crystal, space group, method, result
lead nickel fluoride PbNiF₆, R3̄, r²SCAN+U shifted to the HSE06 gap, ordinary refractive index at 589 nm 1.69; RI at 589 nm (along c) 1.71
silver titanium sulfide Ag₈TiS₆, Pmn2₁, r²SCAN shifted to the HSE06 gap, refractive index at 589 nm for light polarized along a 3.46; n_b(589 nm) 3.37; RI at 589 nm (along c) 3.60
KPrSe₂O₈, P2₁/c, r²SCAN shifted to the HSE06 gap, n_b(589 nm) 1.72; refractive index for 589 nm light polarised at an angle of 33° to the a-axis 1.74; index of refraction at 589 nm for light polarized 34° from the c-axis 1.78
BaNpO₄(OH)·H₂O, P1̄, r²SCAN shifted to the HSE06 gap+SOC, n(589 nm) at 57° from the b axis 1.75; n(589 nm) at 36° from the b axis 1.91; refractive index for 589 nm light polarised at an angle of 20° to the a-axis 1.98
lanthanum magnesium chromium nitride LaMg₂CrN₄, Pmn2₁, r²SCAN shifted to the HSE06 gap, refractive index at 589 nm for light polarized along a 3.45; n_b(589 nm) 2.66; RI at 589 nm (along c) 3.31
CuSbBO₅, C2/c, r²SCAN shifted to the HSE06 gap, index of refraction at 589 nm for light polarized 10° from the c-axis 1.81; n(589 nm) nearly ⊥ bc 1.95; n_b(589 nm) 2.01
BaYGa3O7, Cmm2, r²SCAN shifted to the HSE06 gap, refractive index at 589 nm for light polarized along a 1.83; n_b(589 nm) 1.81; RI at 589 nm (along c) 1.85
cesium silver manganese chloride Cs₂Ag₂MnCl₆, C2/m, r²SCAN+U+rVV10 shifted to the HSE06 gap, index of refraction at 589 nm for light polarized 15° from the c-axis 1.81; n_b(589 nm) 1.84; refractive index for 589 nm light polarised at an angle of 15° to the a-axis 1.87